Simulation summary

Formula; Space group; System; Functional; Remark; Result
H4 In3 Te4 Tl1; P1; -; r2SCAN+D3(BJ); -; "density 5.051 g/cm³; mean distance to the nearest neighbour 2.120 Å; lattice constant a 4.352 Å; lattice constant b 7.541 Å; lattice constant c 11.46 Å; mean distance from the Te site to its first shell of neighbours 2.891 Å"
Li2PdAl; F-43m; -; PET-OMAD-S (machine-learned potential); -; formation energy -0.51 eV per atom
O6 Pb3 W1; C2/m; -; OFR2; -; calculated band gap 1.50 eV
Hg3 S2 Se1; Cmc21; -; r2SCAN; -; "lowest optical phonon at the zone centre (negative if imaginary) 20.15 cm⁻¹; mean lattice thermal conductivity at 300 K 0.507 W/(m K); mean lattice thermal conductivity at 300 K with a single isotope of each element 0.508 W/(m K)"
Cs4 Pb1 Sb4 Sn3; P3m1; (10-10) in-plane biaxial strain of -1.6%; HSE06; -; lowest optical phonon at the zone centre (negative if imaginary) 32.97 cm⁻¹
Nb1 V2; Fd-3m; -; SevenNet-l3i5 (machine-learned potential); -; "shear modulus (Hill average) 32.23 GPa; Young's modulus (Hill average) 91.69 GPa; elastic constant C11 233.4 GPa; elastic constant C12 178.9 GPa; elastic constant C44 36.07 GPa; Poisson's ratio (Hill average) 0.422"
In1 N2 Ti4 Zn1; P-6m2; -2% [1-100] uniaxial strain; HSE06; -; lowest optical phonon at the zone centre (negative if imaginary) 79.63 cm⁻¹
Co2Sn2Si; P-3m1; -; r2SCAN-L; -; formation energy 0.00 eV per atom
Mo1 W3; Immm; (010) in-plane biaxial strain of -1%; SCAN+rVV10; -; volume 15.4 Å³ per atom
RhPtNiAl3; P3m1; -3% biaxial strain in the (0001) plane; BEEF-vdW; -; calculated band gap 0.00 eV
CaCo2SiSb; I4mm; -; PBEsol; -; "density of states within about 0.2 eV of the Fermi level 0.624 states/eV per atom; shear modulus (Hill average) 58.50 GPa; Young's modulus (Hill average) 147.2 GPa; elastic constant C11 179.5 GPa; elastic constant C12 58.59 GPa; elastic constant C13 74.90 GPa"
LiCa2PSe; P4/mmm; -4.5% biaxial strain in the (001) plane, other dimensions held; LDA; -; "energy relative to the unstrained cell 49.63 meV/atom; mean in-plane stress, positive in tension -8.020 GPa"
Cu1 Ir1 Mo1 W1; Pmmm; -; SevenNet-l3i5 (machine-learned potential); -; formation energy 0.05 eV per atom
Mg1 Ti1 Zr2; P4/mmm; -; PBEsol; doubtful; mean Fermi velocity 2.798 10⁵ m/s
In3 S2; R-3m; -; rev-vdW-DF2; -; formation energy -0.52 eV per atom
Ba1 Ca1 O6 Pt2; Amm2; -; LDA; doubtful: it includes the strain energy of another functional's geometry; formation energy -1.83 eV per atom
aluminum monophosphide (AlP); P42/mnm; -; r2SCAN; without LO-TO splitting; highest zone-center phonon frequency 467 cm⁻¹
Al1 As3 Ga2; Pmm2; -; PBE0; -; calculated smallest direct gap 2.340 eV
C1 Cd1 Hf2; R3m; constrained to the Hf2CSn lattice; r2SCAN+rVV10; -; "density of states within about 0.2 eV of the Fermi level 0.538 states/eV per atom; mean Fermi velocity 3.936 10⁵ m/s"
B2 Ni1 Y1; Amm2; uniaxial ε_[100] = +2.25%, ε_⊥ = 0; r2SCAN; -; lowest optical phonon at the zone centre (negative if imaginary) 140.6 cm⁻¹
CuAgSe4O10; P-1; -; HSE06+D3(BJ); -; net magnetic moment 0.00 μB per atom
Mo2 Si1; P-31m; -; PBEsol+DMFT; -; "largest lasting moment of a d shell in the paramagnet 0.076 μB; largest instantaneous moment of a d shell 1.758 μB; mass enhancement of the quasiparticles 1.104"
Al2 Ta1 Ti1; P2/m; -; BLYP; -; "density of states within about 0.2 eV of the Fermi level 0.940 states/eV per atom; mean Fermi velocity 2.669 10⁵ m/s"
In1 Ni5 Te1; P4/mmm; -; HSE06; -; bulk modulus 150 GPa